DFT results

Calculations on an O atom (bonded to 1 In, 1 Ga and 1 Zn; 3.98 Å from the defect) at interstitial H (charge +1; as a hydroxyl; nearest metals Zn at 2.4 Å, Zn at 2.4 Å, In at 2.6 Å, Zn at 2.7 Å and In at 2.9 Å) in amorphous InGaZnO4 (cooled at 3 K/ps) with HSE06 on r2SCAN geometries (remark: such values missed their lab check; a learned potential made the glass) yield a C_Q(¹⁷O) of 5.77 MHz.